Computed values

formula, symmetry, method, remark, hole effective mass (harmonic mean over directions) [m₀]
BaSrHfSnO6, "P4_2/mmc, tetragonal", DFT (PBE), doubtful, 1.151